First-principles data

orthorhombic Ti3SiO (space group #63) | DFT (r2SCAN) | electronic density of states near the Fermi level (within about 0.2 eV): 0.405 states/eV per atom
rhombohedral intermetallic Ta4Mo3 (0001) (space group #166), 19.6 Å film | WC | electronic density of states near the Fermi level (within about 0.2 eV): 0.781 states/eV per atom
trigonal intermetallic PtAgBi2 (10-10) (space group #164), 7.7 Å film | DFT (PBEsol) | electronic density of states near the Fermi level (within about 0.2 eV): 0.467 states/eV per atom
tetragonal intermetallic Sc4TiIn5 (110) (space group #123), 6.6 Å film | HISS | electronic density of states near the Fermi level (within about 0.2 eV): 0.560 states/eV per atom | near-EF spin polarization: -13.25 % | highest spin moment of any atom: 1.660 μ_B
tetragonal Pt (110) (space group #139), 21.3 Å film | hybrid DFT (HSE06) | electronic density of states near the Fermi level (within about 0.2 eV): 0.931 states/eV per atom
NbGe2 (space group P6422), (0001) surface, 9.0 Å film | DFT (r2SCAN) | electronic density of states near the Fermi level (within about 0.2 eV): 0.794 states/eV per atom
rhombohedral intermetallic TiCoAl2 (11-20) (space group #166), 4.1 Å film | hybrid DFT (HSE06) | electronic density of states near the Fermi level (within about 0.2 eV): 0.378 states/eV per atom | near-EF spin polarization: -14.90 % | highest spin moment of any atom: 1.884 μ_B
orthorhombic intermetallic SrCa2Au (010) (space group #62), 14.9 Å film | DFT (r2SCAN) | electronic density of states near the Fermi level (within about 0.2 eV): 0.872 states/eV per atom
AgCuAl (space group P21/m), (001) surface, 8.2 Å film | DFT (PBEsol) | electronic density of states near the Fermi level (within about 0.2 eV): 0.286 states/eV per atom
hexagonal intermetallic IrZnGa (10-10) (space group #189), 14.4 Å film | DFT (PBEsol) | electronic density of states near the Fermi level (within about 0.2 eV): 0.410 states/eV per atom
tetragonal intermetallic SrY4Rh5 (space group #123) | EV93 (remark: doubtful) | electronic density of states near the Fermi level (within about 0.2 eV): 0.495 states/eV per atom
orthorhombic HfNiGe (hafnium nickel germanide) (space group #62), (010)-oriented surface, 5.7 Å film | DFT (r2SCAN) | electronic density of states near the Fermi level (within about 0.2 eV): 0.715 states/eV per atom
cubic intermetallic Sc2RuNi (space group #225) | OFR2 | electronic density of states near the Fermi level (within about 0.2 eV): 0.428 states/eV per atom | mean Fermi speed: 4.325 10⁵ m/s
tetragonal intermetallic V4W3Cr (space group #123) | HISS | electronic density of states near the Fermi level (within about 0.2 eV): 0.741 states/eV per atom
tetragonal Pd7CuAs2 (palladium copper arsenide) (space group #139), (100)-oriented surface, 4.0 Å film | HSEsol (remark: doubtful) | electronic density of states near the Fermi level (within about 0.2 eV): 0.205 states/eV per atom
hexagonal intermetallic Nb2PdAl3 (10-10) (space group #194), 13.5 Å film | DFT (r2SCAN) | electronic density of states near the Fermi level (within about 0.2 eV): 0.540 states/eV per atom
cubic MgRuCoSi (magnesium ruthenium cobalt silicide) (space group #216) | BEEF-vdW | electronic density of states near the Fermi level (within about 0.2 eV): 0.497 states/eV per atom | mean Fermi speed: 4.791 10⁵ m/s
monoclinic NbCuTe2 (niobium copper telluride) (space group #11), (001)-oriented surface, 6.9 Å film | hybrid DFT (HSE06) | electronic density of states near the Fermi level (within about 0.2 eV): 0.153 states/eV per atom
intermetallic Sr4RhAg2, (110) film, about 13 Å thick (on the ordered crystal's own axes), with Ca for the outermost Sr | DFT (PBEsol) | electronic density of states near the Fermi level (within about 0.2 eV): 0.677 states/eV per atom
tetragonal intermetallic Mg5Ni (110) (space group #123), 6.6 Å film | DFT (PBEsol) (remark: doubtful) | electronic density of states near the Fermi level (within about 0.2 eV): 0.558 states/eV per atom
tetragonal LaCoNiP2 (lanthanum cobalt nickel phosphide) (space group #119), (100)-oriented surface, 7.6 Å film | DFT (PBEsol) | electronic density of states near the Fermi level (within about 0.2 eV): 0.633 states/eV per atom | highest spin moment of any atom: 0.000 μ_B
tetragonal PuRu2Si2 (plutonium ruthenium silicide) (space group #139) | DFT (r2SCAN) | electronic density of states near the Fermi level (within about 0.2 eV): 0.785 states/eV per atom | near-EF spin polarization: 22.34 % | highest spin moment of any atom: 5.037 μ_B
Mg3Zr4 (space group P63/m), (0001) surface, 5.0 Å film | DFT (r2SCAN) | electronic density of states near the Fermi level (within about 0.2 eV): 1.130 states/eV per atom
orthorhombic intermetallic MgScPt (001) (space group #62), 16.5 Å film | r2SCAN+SOC | electronic density of states near the Fermi level (within about 0.2 eV): 0.596 states/eV per atom